Calculated properties

When Ti at the Σ19 (116)[1-10] symmetric tilt grain boundary in bcc Mo (one solute atom per 0.61 nm²) is calculated with r2SCAN meta-GGA (remark: only its sign was checked against measurements), the Rice-Wang change in the work of separation per solute atom (negative if embrittling) (solute at its most stable site on either fracture surface) is -0.11 eV and the change in the work of separation per area (solute at its most stable site on either fracture surface) is -0.03 J/m².